DFT results

O₄PtZr (I4₁md, #109) / HSEsol / electron effective mass 1.03 electron masses
Li2ZnSnS3Se (P1) / r2SCAN+SOC / electron effective mass 0.37 electron masses
LaLi₂LuTe₄ (P2/m, #10) / DFT (LDA) (remark: doubtful) / electron effective mass 0.42 electron masses
BiGe₂SbTe₅ (R3m, #160) / r2SCAN+rVV10 (remark: doubtful: the gap is so narrow that the bands may be inverted) / electron effective mass 0.31 electron masses
Bi₂BrIMg₂S₄ (Cm, #8) / MS-B86bl / electron effective mass 0.43 electron masses
AlBr₆Cs₂Na (Fm-3m, #225) / MS0 / electron effective mass 0.38 electron masses
BaNO₂Ta (P4mm, #99) / DFT (r2SCAN) / electron effective mass 0.51 electron masses
HfS₄Se₂Sn₂ (P-3m1, #164) / rVV10 / electron effective mass 0.44 electron masses
ScGa5N6 (P3m1) / DFT (LDA) / electron effective mass 0.21 electron masses
Cu₃KO₂ (P2, #3) / DFT (PBEsol) / electron effective mass 1.26 electron masses
AsRhSe (Pca2₁, #29) / DFT (PBEsol) (remark: doubtful) / electron effective mass 0.35 electron masses
InO₂Rb (R3m, #160) / mTASK / electron effective mass 0.38 electron masses
AgSe₂Y (P-42₁m, #113) / optB88-vdW / electron effective mass 0.31 electron masses
CaCl₆Cs₂Sr (Fm-3m, #225) / DFT (r2SCAN) / electron effective mass 0.41 electron masses
BrCdI₅KSb (P1, #1) / PBEsol+D3(BJ) / electron effective mass 0.84 electron masses
Cu₂In₂SSeTe₂ (C2, #5) / hybrid DFT (HSE06) / electron effective mass 0.10 electron masses
GeInNaO₄ (I-4, #82) / DFT (PBEsol) / electron effective mass 0.41 electron masses
AsBeK₂PRb₂ (R3m, #160) / DFT (r2SCAN) / electron effective mass 0.30 electron masses
CdHfN2 (R-3m) / DFT (r2SCAN) / electron effective mass 0.23 electron masses
MgS₄SiTl₂ (I-42m, #121) / DFT (r2SCAN) / electron effective mass 0.30 electron masses
Br₂ClK (R-3m, #166) / mTASK / electron effective mass 1.65 electron masses
AsK₂O₈PSr₂ (Amm2, #38) / r2SCAN+D3(BJ) / electron effective mass 0.51 electron masses
GaGeNa (P6₃/mmc, #194) / TASK (remark: doubtful) / electron effective mass 0.22 electron masses
Pb6S5Se (C2/m) / DFT (r2SCAN) (remark: doubtful) / electron effective mass 0.17 electron masses
CoNiSi₃V (I2₁2₁2₁, #24) / hybrid DFT (HSE06) / electron effective mass 0.84 electron masses
CuI₅Na₄ (Immm, #71) / DFT (PBEsol) / electron effective mass 0.27 electron masses
BaCaSe₆ (Amm2, #38) / hybrid DFT (HSE06) / electron effective mass 0.30 electron masses
CaCd₂Te₄Zn (R3m, #160) / r2SCAN+D4 / electron effective mass 0.14 electron masses
InOPS₃ (P1, #1) / DFT (LDA) / electron effective mass 0.39 electron masses
Br₄I₂InNaSr₂ (P1, #1) / DFT (r2SCAN) / electron effective mass 1.05 electron masses
AuBa₂BrO₂ (R-3m, #166) / DFT (PBEsol) / electron effective mass 0.63 electron masses
CaO₃Zn₂ (P31m, #157) / SOGGA / electron effective mass 0.23 electron masses